Calculated properties

| compound | symmetry | case | method | remark | isotropic ²⁹Si hyperfine coupling a [MHz] | axial ²⁹Si hyperfine coupling b (A∥ = a + 2b) [MHz] |
|---|---|---|---|---|---|---|
| diamond cubic Si | - | Zn–Zn complex (Zn(Si)–Zn(Si)), charge -1, spin 1/2, about C2h symmetry, nucleus: Si with 3 Si at 2.33 to 2.36 Å and 1 Zn at 2.38 Å, with the most spin, mean of 4 alike | r2SCAN on HSE06 geometries | probably depends on the cell's size; the isotropic part lacks core polarization | -35.4 | -11.5 |
| beta-Si₃N₄ | P6₃/m, #176 | Ti interstitial defect (Tiᵢ), charge +2, spin 1, about S6 symmetry, nucleus: Si with 4 N at 1.72 to 1.75 Å, 4.54 Å from the atom with the most spin, mean of 6 alike | r2SCAN on HSE06 geometries | the isotropic part lacks core polarization | -0.46 | -0.13 |